First-principles data

r²SCAN gives tetragonal La3Pd2Si2N3 (space group I4/mmm) a colour CIELAB (L*) of 57, a colour CIELAB (a*) of -1, a colour CIELAB (b*) of -5 and a colour CIELAB (C*) of 5.
r²SCAN gives La4Ni2Ag5 (space group P2/m) a colour CIELAB (L*) of 79, a colour CIELAB (a*) of 0.00, a colour CIELAB (b*) of 4 and a colour CIELAB (C*) of 4.
r²SCAN predicts that Nb5Sb (space group Cmmm) has a colour CIELAB (L*) of 79, a colour CIELAB (a*) of 4, a colour CIELAB (b*) of 5 and a colour CIELAB (C*) of 6.
r²SCAN gives hexagonal Y2IrSi3 (space group P6_3/mmc) a colour CIELAB (L*) of 74, a colour CIELAB (a*) of 1, a colour CIELAB (b*) of -2 and a colour CIELAB (C*) of 2.
r²SCAN gives orthorhombic SrMgIn (space group Pnma) a colour CIELAB (L*) of 81, a colour CIELAB (a*) of 3, a colour CIELAB (b*) of 4 and a colour CIELAB (C*) of 5.
r²SCAN gives La3Ir4P4 (space group Immm) a colour CIELAB (L*) of 73, a colour CIELAB (a*) of -3, a colour CIELAB (b*) of 2 and a colour CIELAB (C*) of 3.
r2SCAN+rVV10 gives BaAu2BiSb (space group P21/m) a colour CIELAB (L*) of 75, a colour CIELAB (a*) of 3, a colour CIELAB (b*) of -2 and a colour CIELAB (C*) of 4.
r²SCAN predicts that cubic SrCaAgGe (space group F-43m) has a colour CIELAB (L*) of 77, a colour CIELAB (a*) of 5, a colour CIELAB (b*) of -2 and a colour CIELAB (C*) of 5.
r²SCAN gives cubic Hf2CoNi (space group Fm-3m) a colour CIELAB (L*) of 74, a colour CIELAB (a*) of 0.00, a colour CIELAB (b*) of 5 and a colour CIELAB (C*) of 5.
r²SCAN gives tetragonal Pd2AuZn4 (space group I4/mmm) a colour CIELAB (L*) of 89, a colour CIELAB (a*) of -2, a colour CIELAB (b*) of 18 and a colour CIELAB (C*) of 18.
r²SCAN predicts that tetragonal La2Ir3AuSn4 (space group P-4m2) has a colour CIELAB (L*) of 73, a colour CIELAB (a*) of 0.00, a colour CIELAB (b*) of 5 and a colour CIELAB (C*) of 5.
r²SCAN gives Ba5In3Ga2Sn (space group P-6m2) a colour CIELAB (L*) of 77, a colour CIELAB (a*) of 2, a colour CIELAB (b*) of 2 and a colour CIELAB (C*) of 3.